First-principles data

1. Nb2CSb (space group R-3m): r2SCAN+D3(BJ) average DOS within approximately ±0.4 eV of the Fermi level 0.612 states/eV per atom
2. C₆Ge₂Si₅Sn₃ (space group P1, no. 1), point defect P_{C} (site 4 of 6), 1 in 12: DFT-PBEsol (remark: doubtful: the cells may differ in a second way, such as a distortion that only some of them made, so their differences needn't come from the stated change) average DOS within approximately ±0.4 eV of the Fermi level 0.186 states/eV per atom
3. TiPdGe (space group P-62m), Ag substituting for Ge (next to 6 Pd and 3 Ti), 1 in 9: DFT-HSE06 (remark: doubtful: the average over energy may be far from the value at the Fermi level itself, and can even change the other way) average DOS within approximately ±0.4 eV of the Fermi level 0.443 states/eV per atom
4. Al₃FeSi₂Zr₃ (space group P31m, no. 157), point defect Fe_{Zr}×, 27-atom cell: DFT (LDA) average DOS within approximately ±0.4 eV of the Fermi level 0.623 states/eV per atom, spin polarization near the Fermi level -16.36 %, total spin moment per cell 3.031 μ_B, largest atomic spin magnetic moment 2.472 μ_B